Computed values

[r2SCAN meta-GGA] Gd2Ni2In (P4/mbm): ΔHf = -0.45 eV per atom
[r2SCAN meta-GGA] ordered Ge0.8Sn0.2O (I4): ΔHf = -0.91 eV per atom
[PET-OMAD-S (machine-learned potential)] Li2Al2SeS3 (Amm2), 50% unlike-species pairs, P1 ordering: B0 = 40 GPa
[SG4] Mg2ScAs2 (P-3m1), -2% biaxial strain in the (10-10) plane: density of states within about 0.2 eV of the Fermi energy = 0.436 states/eV per atom
[revTPSS] BaAuSn3 (I4mm), -3% (001) biaxial strain: density of states within about 0.2 eV of the Fermi energy = 0.245 states/eV per atom
[GGA-PBEsol] Ba4AsS3 (Pm-3m), +3.6% biaxial strain in the (111) plane: density of states within about 0.2 eV of the Fermi energy = 0.537 states/eV per atom, strain energy = 15.30 meV/atom, mean in-plane stress (negative in compression) = 2.045 GPa
[DFT-LDA] SrLiSb (P63/mmc): C13 = 23.34 GPa, C33 = 52.82 GPa, C44 = 34.61 GPa, VRH Poisson's ratio = 0.183, polycrystalline longitudinal sound velocity = 4.227 km/s, polycrystalline shear wave velocity = 2.633 km/s
[vdW-DF2] La3Mn2N3P2 (I4/mmm) (remark: doubtful: it includes the strain energy of another functional's geometry): ΔHf = -1.24 eV per atom